Task: estimate the PBE0-D3(BJ)//ωB97X-D3(BJ) result for an intermediate of the gas-phase abstraction NiCl2 + SiH3 → NiCl + SiH3Cl (doublet, with both the old and the new bonds) (remark: not checked against measurements).
Answer: enthalpy relative to the separated reactants at 298 K -184.3 kJ/mol

Task: estimate the r2SCAN-D4//ωB97X-D3(BJ) result for the reactant-side complex (gas-phase addition, VOCl3 + BH3 → VH(BH2O)Cl3) (S = 0) (remark: not checked against measurements).
Answer: enthalpy relative to the separated reactants at 298 K -66.1 kJ/mol

Task: estimate the ωB97M-V//ωB97X-D3(BJ) result for the pre-reactive complex for HfCl4 + Si(OH)(OSiH3)3 → Hf(OSi(OSiH3)3)Cl3 + HCl (gas phase) (singlet; second reactant: a molecular model of a lone silanol; surface modeled: silica) (remark: not checked against measurements).
Answer: enthalpy relative to the separated reactants at 298 K -91.6 kJ/mol

Task: estimate the PBE0-D3(BJ)//ωB97X-D3(BJ) result for the reactant complex (RC) for the ligand-exchange reaction RhCl(CO)2 + Zn(C2H5)2 → Rh(C2H5)(CO)2 + Zn(C2H5)Cl in the gas phase (S = 0) (remark: not checked against measurements).
Answer: enthalpy relative to the separated reactants at 298 K -87.2 kJ/mol

Task: estimate the ωB97M-V//ωB97X-D3(BJ) result for the reactant complex of the gas-phase oxidative addition W(CO)5 + CH3CH2I → W(C2H5)I(CO)5 (singlet) (remark: not checked against measurements).
Answer: enthalpy relative to the separated reactants at 298 K -105.6 kJ/mol

Q: What does PW6B95-D3(BJ)//ωB97X-D3(BJ) give for the product complex of the gas-phase ligand exchange TiF4 + AlH(CH3)2 → TiHF3 + Al(CH3)2F (singlet) (remark: not checked against measurements)?
A: The enthalpy relative to the separated reactants at 298 K is -117.5 kJ/mol.

Task: estimate the r2SCAN-D4//ωB97X-D3(BJ) result for an intermediate of the gas-phase reaction HfCpCl3 + Si(NH2)4 → Hf(NH2)Cl3 + Si(NH2)3(cyclo[CHCHCHCHCH]) (singlet, with both the old and the new bonds; second reactant: a molecular model of an amino group; surface modeled: silicon nitride) (remark: not checked against measurements).
Answer: enthalpy relative to the separated reactants at 298 K 66.6 kJ/mol

Q: What does r2SCAN-D4//ωB97X-D3(BJ) give for the product complex of the gas-phase reaction H2O + Si(OCH3)(OSiH3)3 → CH3OH + Si(OH)(OSiH3)3 (singlet; second reactant: a molecular model of a methoxy group; surface modeled: silica) (remark: not checked against measurements)?
A: The enthalpy relative to the separated reactants at 298 K is -25.7 kJ/mol.

Q: What does PW6B95-D3(BJ)//ωB97X-D3(BJ) give for the post-reactive complex for WCl5 + SiH(NH2)3 → WHCl4 + SiCl(NH2)3 (gas phase) (doublet; second reactant: a molecular model of a hydride on nitride; surface modeled: silicon nitride) (remark: not checked against measurements; strong spin-orbit coupling is left out)?
A: The enthalpy relative to the separated reactants at 298 K is -122.6 kJ/mol.

Q: What does PW6B95-D3(BJ)//ωB97X-D3(BJ) give for an intermediate of the gas-phase reaction Si(OCH3)3(CH2CH2CH3) + cyclo[OSiH2OSiH2OSiH2] → Si(OCH3)2(CH2CH2CH3)(OSiH2OSiH2OSiH2OCH3) (singlet, with both the old and the new bonds; second reactant: a molecular model of a siloxane ring of three Si; surface modeled: silica) (remark: not checked against measurements)?
A: The enthalpy relative to the separated reactants at 298 K is 22.6 kJ/mol.

Task: estimate the PBE0-D3(BJ)//ωB97X-D3(BJ) result for the reactant complex of the gas-phase reaction CH3C(O)OH + SiCl(OSiH3)3 → HCl + Si(OSiH3)3(OC(O)(CH3)) (singlet; second reactant: a molecular model of a chloride; surface modeled: silica) (remark: not checked against measurements).
Answer: enthalpy relative to the separated reactants at 298 K -34.8 kJ/mol

Task: estimate the ωB97M-V//ωB97X-D3(BJ) result for the MoH(O)Cl2···AlH2Cl product complex formed by gas-phase ligand exchange between MoOCl3 and AlH3 (spin doublet) (remark: not checked against measurements).
Answer: enthalpy relative to the separated reactants at 298 K -211.4 kJ/mol

Q: What does PW6B95-D3(BJ)//ωB97X-D3(BJ) give for the product complex of the gas-phase abstraction TiCpCl3 + CH3 → TiCpCl2 + CH3Cl (spin doublet) (remark: not checked against measurements)?
A: The enthalpy relative to the separated reactants at 298 K is -50.2 kJ/mol.

Q: What does r2SCAN-D4//ωB97X-D3(BJ) give for an intermediate in the gas-phase ligand-exchange reaction InF3 + BH3 → InHF2 + BH2F (S = 0, new bonds formed and old bonds not yet broken) (remark: not checked against measurements)?
A: The enthalpy relative to the separated reactants at 298 K is -133.9 kJ/mol.

Task: estimate the PW6B95-D3(BJ)//ωB97X-D3(BJ) result for the reactant complex of the gas-phase oxidative addition Rh(C2H4)(acac) + CH3CH2I → Rh(C2H4)(C2H5)(acac)I (singlet; acac: acetylacetonate) (remark: not checked against measurements).
Answer: enthalpy relative to the separated reactants at 298 K -102.5 kJ/mol

Q: What does r2SCAN-D4//ωB97X-D3(BJ) give for an intermediate of the gas-phase ligand exchange Ti(CH3)Cl3 + AlH3 → TiH(CH3)Cl2 + AlH2Cl (singlet, with both the old and the new bonds) (remark: not checked against measurements)?
A: The enthalpy relative to the separated reactants at 298 K is -84.6 kJ/mol.